Computed values

[r2SCAN+U] monoclinic Cl₈HgNpTl₂ [P2/m, monoclinic]: site moments (Np) = 2.88 μB
[r²SCAN] La2ScIr4Ga3 [P-4m2]: nearest neighbours (Ir–Ga) = 2.48 Å, nearest neighbours (Sc–Ir) = 2.64 Å, nearest neighbours (La–Ga) = 3.24 Å
[r2SCAN+U] monoclinic CdF₅Pu [C2/c, monoclinic]: nearest neighbours (Cd–F) = 2.17 Å, nearest neighbours (Pu–F) = 2.23 Å
[HSE] rhombohedral LaP₂Sc [R3̄m, rhombohedral]: theoretical band gap = 0.00 eV